Calculated properties

* monoclinic KSbO₂ in C2/c, monoclinic: r²SCAN ⟨d_NN⟩ (K site, 6-fold coordination) 2.855 angstrom
* K3Tl2InO6 in C2/m: r²SCAN ⟨d_NN⟩ (K site, 6-fold coordination) 2.718 angstrom
* monoclinic K₂PdO₃ in C2/m, monoclinic: r²SCAN ⟨d_NN⟩ (K site, 6-fold coordination) 2.632 angstrom
* monoclinic KAuO₂ in C2/m, monoclinic: HSE ⟨d_NN⟩ (K site, 6-fold coordination) 2.751 angstrom
* monoclinic K₆H₄IBr in C2/m, monoclinic: r²SCAN ⟨d_NN⟩ (K site, 6-fold coordination) 3.074 angstrom